HSE06-D3//r2SCAN+rVV10 predicts that EtCOOH adsorbed on Si(100)-(2×1), with one OH and one H on each dimer, and every OH on the same side of the row (coverage 0.85 per nm², reacted: 1 of its O on 1 Si, 1 of its C on 1 Si, inserted into a surface bond, and in the surface 1 Si-Si bond opened) (remark: not checked against measurements; other products may be lower) has a reactive adsorption energy from the gas (negative if exothermic) of -0.86 eV. r2SCAN+rVV10 predicts that SiBr4 adsorbed on hydroxylated monoclinic HfO2(-111), with 2.3 terminal OH and 2.3 bridging OH per nm² (coverage 0.76 per nm², reacted: split into SiBr3 (on Hf and O) and Br (on Hf), 1 Br-Si bond opened) (remark: not checked against measurements; other products may be lower) has a reactive adsorption energy from the gas (negative if exothermic) of -2.81 eV. RPBE-D3//r2SCAN+rVV10 gives SiMe3(NMe2) adsorbed on hydroxylated anatase TiO2(001), with 4.7 terminal OH per nm² (coverage 0.78 per nm², reacted: SiC5H16N (with H from the surface, unbound)) (remark: not checked against measurements; the real surface's reconstruction is left out; other products may be lower) a reactive adsorption energy from the gas (negative if exothermic) of -1.39 eV. rev-vdW-DF2 gives (3-aminopropyl)triethoxysilane adsorbed on Ru(0001), with a full layer of H in fcc hollows (coverage 0.63 per nm², reacted: SiC9H24NO3 (with H from the surface, unbound)) (remark: not checked against measurements; other products may be lower) a reactive adsorption energy from the gas (negative if exothermic) of -1.30 eV. r2SCAN+rVV10 predicts that H2S adsorbed on bare ZrN(100) (coverage 0.73 per nm², reacted: split into SH (on Zr) and H (on Zr), 1 S-H bond opened) (remark: this method missed its lab check; other products may be lower) has a reactive adsorption energy from the gas (negative if exothermic) of -2.33 eV. RPBE-D3//r2SCAN+rVV10 predicts that O3 adsorbed on α-cristobalite SiO2(101) with 2.4 OSiMe3 and 2.4 OH per nm² (coverage 0.61 per nm², reacted: CH3O3 (with CH3 from the surface, on Si), 1 O-O bond opened and 1 O-O bond formed) (remark: not checked against measurements; one of several forms of this termination; other products may be lower) has a reactive adsorption energy from the gas (negative if exothermic) of -2.48 eV. vdW-DF2 predicts that DEZ adsorbed on the clean Ir(111) surface (coverage 0.98 per nm², reacted: split into ZnC2H5 (on Ir) and C2H5 (on Ir), 1 Zn-C bond opened) (remark: the same calculation in r2SCAN+rVV10 missed its lab check) has a reactive adsorption energy from the gas (negative if exothermic) of -1.88 eV. RPBE-D3//r2SCAN+rVV10 predicts that AlMe2Cl adsorbed on GaN(0001), with three F for every four top Ga atoms (coverage 0.95 per nm², reacted: split into AlC2H6 (on F and Ga) and Cl (on Ga), 1 Al-Cl bond opened) (remark: not checked against measurements; the slab has an unscreened polarization field; counts from the monomer, though the vapour can be largely dimers; other products may be lower) has a reactive adsorption energy from the gas (negative if exothermic) of -3.43 eV.